First-principles data

cesium hexabromoselenate(IV) [Fm3̄m, #225] by rev-vdW-DF2 -> ρ 4.46 g/cm3, decomposition energy (negative if stable) -93 meV atom⁻¹